Simulation summary

According to r2SCAN-D4/SMD//B3LYP-D4 with 12 explicit outer waters, the formation of [Cu(C6H15NO3)(H2O)]²⁺ from [Cu(H2O)6]²⁺ and C6H15NO3 with release of 5 H2O in aqueous solution (ligand, in any protonation state: triethanolamine) (remark: the same calculation in ωB97M-V/SMD missed its lab check; the method's mean absolute error on like measurements is 2.9 log units) has a common logarithm of the equilibrium binding constant at 25 °C of 13.0.

At the DD-PBE0 on HSE06 geometries level, a complex of Ti on the Hf site and an O monovacancy in hafnium oxide (#29) (charge -2, spin 1, on the O site with 4 Hf at a mean 2.18 Å, about C1 symmetry, nucleus: O with 2 Hf at 2.04 Å and 1 Ti at 2.19 Å, 2.19 Å from the atom with the most spin) (remark: the electron may be partly the host's own; the sign means little, as η is near 1) shows a quadrupolar coupling constant χ of oxygen-17 of -1.23 MHz.

According to binary-encounter-Bethe (BEB) theory on G0W0 levels//ωB97X-D3(BJ), gaseous AsHEt (name: ethylhydridoarsenic) (remark: not checked against measurements) has a total electron-impact ionization cross section at 70 eV of 10.8 Å², a total electron-impact ionization cross section at 100 eV of 10.1 Å², a total electron-impact ionization cross section at 200 eV of 7.67 Å², a total electron-impact ionization cross section at 500 eV of 4.33 Å² and a total electron-impact ionization cross section at 1000 eV of 2.58 Å².

At the HSE06 level, substitutional Cu on an Ga site near the amorphous Al2O3/amorphous InGa3Zn2O8 interface (0.4 Å into the amorphous InGa3Zn2O8 from interface 1, at a site bonded to 4 O) (remark: one site in one model) shows a total spin magnetic moment (q = -2) of 0.00 μ_B, a shortest bond distance from the Cu atom, to a neighbouring O, charge state -2 of 1.852 Å and an IAO atomic charge of Cu for the defect in charge state -2 of 0.70 e.

According to r2SCAN+rVV10, ZrO2 with the monoclinic P21/c structure and dual cation substitution by Ca (6.25%) and Mo (6.25%) (stress-free, one quasi-random Zr28Ca2Mo2O64 cell) (remark: not checked against measurements) has a calculated energy gap (counting any defect levels) of 2.19 eV.

At the r2SCAN level, HfO2 (Pbcn, SG 60) with indium at 6.25% of cation sites, charge neutrality being kept by oxygen vacancies at 1.56% of oxygen sites (clamped to the polar phase's (001) plane at 0% biaxial strain, in its own lowest orientation, one quasi-random Hf30In2O63 cell) (remark: not checked against measurements) shows an energy difference from the polar Pca2_1 film, E − E_film(Pca2_1) of 49.4 meV per formula unit.

At the HSE06 ΔSCF on r2SCAN+rVV10 geometries level, a Si atom (in C5H14OSbSiTe; bonded to 3 C and Te) of the adsorbed product of the step O-Sb(OEt)2* + Te(SiMe3)2 → O-Sb(OEt)(Te(SiMe3))* + SiMe3(OEt) (earlier: Sb(OEt)3 binds at O-H and loses OEt as EtOH) on OH-terminated α-cristobalite SiO2(101) bearing 4.9 single Si–OH groups per square nanometer (coverage 0.61 per nm²) (remark: its lab check passed, but had no case like this; the product may have lower forms; less sure, as electrons probably drifted into a level that the hole pulls down) shows a BE(Si 2p3/2) relative to E_vac of the surface prior to adsorption (single-line experimental calibration) of 106.02 eV and a XPS chemical shift of Si 2p3/2 from the substrate component of -2.68 eV.

At the transition-state theory on r2SCAN+rVV10 with PBEsol's prefactor level, a single Zr adatom at an A step (with a square microfacet) of Ru(0001) (remark: this method missed its lab check on barriers; the slab's magnetism may be an artefact; the prefactor is assumed, and may be tenfold off) shows an exchange rate per path for step descent at 25 °C of 1.8e+06 s⁻¹, an exchange rate per path for step descent at 100 °C of 3.1e+07 s⁻¹, an exchange rate per path for step descent at 250 °C of 7.7e+08 s⁻¹ and an exchange rate per path for step descent at 400 °C of 4.6e+09 s⁻¹.